We ran SCAN0 on AlIn3Sb2Bi2 in Fmm2 (remark: doubtful: it includes the strain energy of another functional's geometry) and found that its energy of mixing from In2SbBi and Al2SbBi in the P-4m2 structure is 9.857 meV/atom.